Q: What does HSE12s give for cesium bromide (CsBr) (P6$_{3}$/mmc)?
A: The computed bandgap is 5.19 eV.
As measured, CsBr (Pm-3m) has a band gap of 7.3 eV.